NiAg₂Al₄ [I4mm], neutral antisite Ni on the Ag sublattice (site 2 of 2), 35-atom simulation cell by DFT (LDA) -> electronic DOS in a window of about ±0.4 eV centered on the Fermi energy 0.391 states/eV per atom
SrRhCoO6 [P312], neutral O vacancy, 27-atom cell by DFT-HSE06 -> electronic DOS in a window of about ±0.4 eV centered on the Fermi energy 0.013 states/eV per atom, total magnetic moment per cell 6 μ_B, highest spin moment of any atom 1.028 μ_B
SnAu₂InBi [P3m1] by DFT-PBEsol -> electronic DOS in a window of about ±0.4 eV centered on the Fermi energy 0.423 states/eV per atom
Sc₇BCl₁₂ [R-3], Ti substitutional on Sc (next to 6 Cl), 1/14 substitution by DFT-r2SCAN (remark: doubtful: the cells may be in different spin or electronic states, so their differences needn't come from the stated change) -> electronic DOS in a window of about ±0.4 eV centered on the Fermi energy 0.356 states/eV per atom, spin polarization around the Fermi energy -6.02 %, total magnetic moment per cell 1.713 μ_B
MnFe5Pd3Ni3 [Cm], neutral Mn-on-Ni antisite (site 2 of 3), 36-atom cell by DFT-r2SCAN -> electronic DOS in a window of about ±0.4 eV centered on the Fermi energy 0.620 states/eV per atom, spin polarization around the Fermi energy -58.09 %, highest spin moment of any atom 3.894 μ_B
Hf₂Mn₃Fe [R-3m], neutral antisite Mn on the Hf sublattice, 24-atom simulation cell by DFT-r2SCAN (remark: doubtful: the average over energy may be far from the value at the Fermi level itself, and can even change the other way) -> electronic DOS in a window of about ±0.4 eV centered on the Fermi energy 0.883 states/eV per atom
HfRhAl [Pnma] by DFT-r2SCAN -> electronic DOS in a window of about ±0.4 eV centered on the Fermi energy 0.461 states/eV per atom
Ca₃La₃Pd₄ [C2], Pt substitutional on Pd (site 1 of 3), 1/12 substitution by DFT-PBEsol -> electronic DOS in a window of about ±0.4 eV centered on the Fermi energy 0.750 states/eV per atom
Mg₂Pt₆B [P4/mmm], neutral vacant Mg site, 36-atom simulation cell by DFT-HSE06 -> electronic DOS in a window of about ±0.4 eV centered on the Fermi energy 0.463 states/eV per atom
Sr₄SbTe₃ [Pm-3m], neutral vacant Sr site (next to 6 Te), 32-atom simulation cell by HSE12s -> electronic DOS in a window of about ±0.4 eV centered on the Fermi energy 0.798 states/eV per atom
IrAg₂Zn₅ [C2/m], neutral antisite Zn on the Ir sublattice, 32-atom simulation cell by DFT-r2SCAN -> electronic DOS in a window of about ±0.4 eV centered on the Fermi energy 0.281 states/eV per atom
Hf₆PtIn₂ [P-62m] by r²SCAN+D3(BJ) -> electronic DOS in a window of about ±0.4 eV centered on the Fermi energy 0.827 states/eV per atom